Computed values

crystal & space group & case & theory & result \\
\hline
IrTaSi & F4̄3m, No. 216 & -2.25% biaxial strain parallel to (001) & r2SCAN & lowest q = 0 optical phonon frequency ν_opt (minus sign if imaginary) 203.4 1/cm; average κL at 300 K 48.03 W/mK; lattice thermal conductivity perpendicular to the c axis at 300 K 48.42 W/mK; κL,c(300 K) 47.25 W/mK; average κL at 300 K (isotopically pure) 48.71 W/mK \\
AgLa₅ & P4/mmm, No. 123 & under biaxial strain of +3% in the (110) plane, other dimensions fixed & PET-OMat-S (machine-learned potential) & lowest q = 0 optical phonon frequency ν_opt (minus sign if imaginary) 38.10 1/cm \\
Ga₂CuV & P4/mmm, No. 123 & - & r2SCAN+D3(BJ)-ATM & average DOS within approximately ±0.2 eV of the Fermi level 0.296 states/eV per atom; avg. Fermi velocity vF 4.794 10⁵ m/s \\
Al₂GaInN₄ & Cm, No. 8 & - & HSE06 & calculated electronic band gap 2.94 eV \\